Computed values

Ni3Au2Zn3 (space group P-4m2, #115), point defect Li_Au (next to 4 Ni and 8 Zn), 25% Li doping by WC (remark: doubtful: the k-mesh, or the interpolation on it, may be too coarse) => mean density of states in a window of roughly ±0.4 eV centred on EF 0.542 states/eV per atom
Cd3ZnS4 (space group Pm, #6), point defect V_Cd^{0} (site 6 of 6), 32-atom cell, chemical potentials of the pure elements by GGA-PBEsol => formation energy E_f 3.9 eV
TaSnPtS6, point defect V_S^{0} (next to 1 Pt and 2 Sn) in a sheet, 27-atom cell, chemical potentials of the pure elements by TM (remark: doubtful: it includes the strain energy of another functional's geometry) => formation energy E_f 0.5 eV
Sc5GaN6 (space group Pmmm, #47), point defect O_N (site 2 of 4), 1 out of 24 by LDA (remark: doubtful: it includes the strain energy of another functional's geometry) => substitution energy -3.1 eV
Ca2Cu3Ga (space group P63/mmc, #194), (10-10)-oriented surface, 9.2 Å thick by HISS => mean density of states in a window of roughly ±0.2 eV centred on EF 0.383 states/eV per atom
Na2HgF4 (space group C2/m, #12), (010)-oriented surface, 6.8 Å thick by GGA-PBEsol => electron affinity (EA) 4.0 eV
MgCdSTe (space group R3m), (11-20) surface, 4.3 Å film by r2SCAN+D3(BJ)-ATM => electron affinity (EA) 3.2 eV
Sc6Zr2Ag (space group P-62m, #189) by WC (remark: doubtful: it includes the strain energy of another functional's geometry) => formation energy from the elements -0.1 eV per atom
orthorhombic NiGe (space group Pnma, #62) by LDA => calculated E_gap 0.0 eV
MgCdO2 (space group Pmmn, #59), (001)-oriented surface, 12.8 Å thick by HSE => calculated E_gap 1.7 eV
YAlCO (space group R-3m, #166), (11-20)-oriented surface, 8.6 Å thick by HSE => surface energy per unit area 1.9 J m⁻²
NiYb, (010) surface slab, thickness ≈ 10 Å, Ag substituted for the outermost Ni by GGA-PBEsol (remark: doubtful: the average over energy may be far from the value at the Fermi level itself, and can even change the other way) => mean density of states in a window of roughly ±0.2 eV centred on EF 6.625 states/eV per atom